trigonal ordered Ba$_{0.5}$Sr$_{0.5}$ (P$\bar{3}$m1) was studied in r2SCAN meta-GGA, where its unit-cell edge length a equals 4.408 angstrom, its c lattice constant equals 14.58 angstrom, its crystallographic density D$_x$ equals 3.046 g/cm³, its average nearest-neighbour interatomic distance equals 4.374 angstrom and its minimum nearest-neighbour distance equals 4.340 angstrom.
hexagonal Ni$_3$V (P6$_3$/mmc) was studied in r2SCAN meta-GGA, where its unit-cell edge length a equals 4.938 angstrom, its c lattice constant equals 4.116 angstrom, its crystallographic density D$_x$ equals 8.673 g/cm³, its average nearest-neighbour interatomic distance equals 2.464 angstrom and its average distance from V to its 12 nearest neighbors equals 2.487 angstrom.
Within r2SCAN meta-GGA, indium incorporated on the zinc sublattice in rhombohedral ZnCa$_3$O (R$\bar{3}$m) (1 of 7 replaced) is found to have a unit-cell edge length a of 6.805 angstrom, a c lattice constant of 8.337 angstrom, a mean dopant–neighbour distance over the 12 closest atoms of 3.407 angstrom and a relative change in volume per atom of 0.578 %.
Within r2SCAN meta-GGA, tetragonal Ni$_4$PtCo$_4$ (I4/mmm) is found to have a unit-cell edge length a of 7.520 angstrom, a c lattice constant of 3.567 angstrom, a crystallographic density D$_x$ of 10.96 g/cm³, an average nearest-neighbour interatomic distance of 2.423 angstrom and a minimum nearest-neighbour distance of 2.379 angstrom.
monoclinic Al$_4$BaO$_7$ (C2/c) was studied in HSE06 hybrid DFT, where its unit-cell edge length a equals 13.22 angstrom, its b equals 9.234 angstrom and its c lattice constant equals 5.617 angstrom.
P substituting for O (site 3 of 3) in Ag2SeO3 (P21/c) (8.33% P) was studied in DFT (PBEsol), where its unit-cell edge length a equals 4.670 angstrom, its b equals 10.64 angstrom, its c lattice constant equals 7.107 angstrom, its average distance from the dopant site to its nearest neighbor equals 2.347 angstrom and its relative change in volume per atom equals 3.632 %.
Within r2SCAN meta-GGA, Mn substituting for Sn in CaSnO3 (R-3) (1 in 6) is found to have a unit-cell edge length a of 5.447 angstrom, a c lattice constant of 15.25 angstrom, a mean dopant–neighbour distance over the 6 closest atoms of 1.952 angstrom and a relative change in volume per atom of -2.332 %.
Within r2SCAN+D3(BJ), P substituting for Te (site 1 of 3) in Ga4Al4Te3Se5 (P3m1) (1 in 9) is found to have a unit-cell edge length a of 3.865 angstrom, a c lattice constant of 32.70 angstrom, a mean dopant–neighbour distance over the 3 closest atoms of 2.303 angstrom and a relative change in volume per atom of -1.832 %.
Within r2SCAN meta-GGA, Al substituting for Co in YCoSn (Pnma) (1 in 8) is found to have a unit-cell edge length a of 7.132 angstrom, a b of 4.471 angstrom, a c lattice constant of 7.663 angstrom, a mean dopant–neighbour distance over the 10 closest atoms of 3.046 angstrom and a relative change in volume per atom of 1.379 %.
Within r2SCAN meta-GGA, tellurium incorporated on the selenium sublattice (site 5 of 6) in monoclinic ordered Mg$_{0.5}$Cd$_{0.5}$Se (Cm) (1 of 18 replaced) is found to have a unit-cell edge length a of 15.82 angstrom, a b of 4.300 angstrom, a c lattice constant of 10.21 angstrom, a mean dopant–neighbour distance over the 4 closest atoms of 2.774 angstrom and a relative change in volume per atom of 1.296 %.
Within HSE06 hybrid DFT, bromine incorporated on the chlorine sublattice in orthorhombic LiH$_2$OCl (Pmma) (1 of 8 replaced) is found to have a unit-cell edge length a of 5.909 angstrom, a b of 3.890 angstrom, a c lattice constant of 5.051 angstrom, a mean dopant–neighbour distance over the 2 closest atoms of 2.284 angstrom and a relative change in volume per atom of 1.911 %.
Within r2SCAN meta-GGA, hafnium incorporated on the indium sublattice in tetragonal BiIn (P4/nmm) (1 of 16 replaced) is found to have a unit-cell edge length a of 4.866 angstrom, a c lattice constant of 5.348 angstrom, a mean dopant–neighbour distance over the 12 closest atoms of 3.541 angstrom and a relative change in volume per atom of 0.671 %.
Carbon incorporated on the phosphorus sublattice (site 1 of 2) in orthorhombic Ga$_4$P$_2$AsSb (P222$_1$) (1 of 8 replaced) was studied in r2SCAN meta-GGA, where its unit-cell edge length a equals 5.652 angstrom, its b equals 11.20 angstrom, its c lattice constant equals 5.598 angstrom, its mean dopant–neighbour distance over the 4 closest atoms equals 2.041 angstrom and its relative change in volume per atom equals -3.062 %.
Within r2SCAN meta-GGA, Fe substituting for Al in NiZnAl4 (Fddd) (1 in 16) is found to have a unit-cell edge length a of 8.196 angstrom, a b of 8.195 angstrom, a c lattice constant of 11.37 angstrom, a mean dopant–neighbour distance over the 10 closest atoms of 2.701 angstrom and a relative change in volume per atom of -0.539 %.
Ag substituting for Cu in BaYCuS3 (Cmcm) (1 in 6) was studied in r2SCAN meta-GGA, where its unit-cell edge length a equals 4.032 angstrom, its b equals 13.56 angstrom, its c lattice constant equals 10.26 angstrom, its mean dopant–neighbour distance over the 4 closest atoms equals 2.526 angstrom and its relative change in volume per atom equals 0.954 %.
Within DFT (PBEsol), hexagonal Co$_6$CaSb$_4$ (P$\bar{6}$m2) is found to have a unit-cell edge length a of 7.144 angstrom and a c lattice constant of 3.861 angstrom.
Cu6MnO8 (I4/mmm) was studied in r2SCAN meta-GGA, where its unit-cell edge length a equals 6.388 angstrom and its c lattice constant equals 9.030 angstrom.
Within r2SCAN meta-GGA, arsenic incorporated on the polonium sublattice in cubic CdBa$_2$PoO$_6$ (Fm$\bar{3}$m) (1 of 4 replaced) is found to have a unit-cell edge length a of 8.469 angstrom, a mean dopant–neighbour distance over the 6 closest atoms of 1.856 angstrom and a relative change in volume per atom of -2.451 %.
Cobalt incorporated on the ruthenium sublattice (site 2 of 3) in tetragonal RhRu$_3$Y$_4$ (P4/mmm) (1 of 12 replaced) was studied in r2SCAN meta-GGA, where its unit-cell edge length a equals 4.801 angstrom, its c lattice constant equals 6.781 angstrom, its mean dopant–neighbour distance over the 8 closest atoms equals 2.944 angstrom and its relative change in volume per atom equals -0.219 %.
cubic MnRbFrF$_6$ (F$\bar{4}$3m) was studied in HSE06 hybrid DFT, where its unit-cell edge length a equals 9.015 angstrom, its crystallographic density D$_x$ equals 4.328 g/cm³, its average nearest-neighbour interatomic distance equals 2.120 angstrom and its minimum nearest-neighbour distance equals 1.806 angstrom.
Within HSE06 hybrid DFT, chlorine incorporated on the bromine sublattice (site 2 of 2) in rhombohedral K$_2$RbSbBr$_6$ (R3) (1 of 18 replaced) is found to have a unit-cell edge length a of 8.158 angstrom, a c lattice constant of 21.20 angstrom, an average distance from the dopant site to its nearest neighbor of 2.729 angstrom and a relative change in volume per atom of -0.818 %.
monoclinic KC$_2$N$_2$I (C2/m) was studied in r2SCAN meta-GGA, where its unit-cell edge length a equals 7.359 angstrom, its b equals 4.519 angstrom, its c lattice constant equals 9.030 angstrom, its crystallographic density D$_x$ equals 2.415 g/cm³, its average nearest-neighbour interatomic distance equals 1.633 angstrom and its average distance from I to its 2 nearest neighbors equals 2.273 angstrom.
monoclinic Rh$_2$Ta (C2/m) was studied in DFT (PBEsol), where its unit-cell edge length a equals 4.687 angstrom, its b equals 8.434 angstrom, its c lattice constant equals 2.799 angstrom, its crystallographic density D$_x$ equals 14.47 g/cm³, its average nearest-neighbour interatomic distance equals 2.728 angstrom and its average distance from Rh to its 12 nearest neighbors equals 2.758 angstrom.
Germanium incorporated on the gallium sublattice in orthorhombic GaPt$_2$Sc$_2$ (Immm) (1 of 6 replaced) was studied in r2SCAN meta-GGA, where its unit-cell edge length a equals 4.247 angstrom, its b equals 5.485 angstrom, its c lattice constant equals 7.795 angstrom, its mean dopant–neighbour distance over the 4 closest atoms equals 2.598 angstrom and its relative change in volume per atom equals -0.001 %.